Simulation summary

transition-state theory on ωB97M-V//r2SCAN+rVV10 run on amorphous SiO2 with 4.1 OH per 100 Å² of surface, tetrakis(dimethylamido)hafnium adsorbed on a full inhibitor layer of 2,2,6,6-tetramethyl-3,5-heptanedione (enol) (bound by Hthd + OH* → C11H19O2* + H2O; 1.4 per nm²), less one molecule per cell,, A = 1.45 nm², P = 10 Pa (remark: not checked against measurements; one patch of a glass that a learned potential made; the slab has a lower form; with estimated vibrations) finished: log10 of the equilibrium fractional coverage by the intact molecule, ignoring reactions (250 °C) = -6.7
transition-state theory on HSE06-D3(BJ)//r2SCAN+rVV10 run on amorphous Al2O3 with 7.2 OH per 100 Å² of surface, MoCl5 adsorbed on a full inhibitor layer of butylsilane (bound by SiH3(nBu) + H* → SiC4H11* + H2; 2.7 per nm²), less one molecule per cell,, A = 1.11 nm², P = 10 Pa (remark: not checked against measurements; one patch of a glass that a learned potential made; the slab has a lower form; with estimated vibrations) finished: log10 of the equilibrium fractional coverage by the intact molecule, ignoring reactions (400 °C) = -3.8
transition-state theory on HSE06-D3(BJ)//r2SCAN+rVV10 run on amorphous Si3N4 with 4.3 NH2 and 4.3 NH per nm², tricarbonyl(trimethylenemethane)ruthenium adsorbed on a full inhibitor layer of butylamine (bound by BuNH2 → C4H11N*; 1.7 per nm²), 1.16 nm² cell, gas at 10 Pa (remark: not checked against measurements; one patch of a glass that a learned potential made; the reference layer relaxed to a lower form; the slab has a lower form; with estimated vibrations) finished: log10 of the equilibrium fractional coverage by the intact molecule, ignoring reactions (250 °C) = -6.9
transition-state theory on rev-vdW-DF2//r2SCAN+rVV10 run on bare W(110), bis(ethylcyclopentadienyl)ruthenium adsorbed, 1.13 nm² cell, gas at 10 Pa (remark: this method missed its lab check on desorption; crowded by its periodic images; the adsorbed molecule has a nearly broken bond) finished: log10 of the equilibrium fractional coverage by the intact molecule, ignoring reactions (250 °C) = 0.0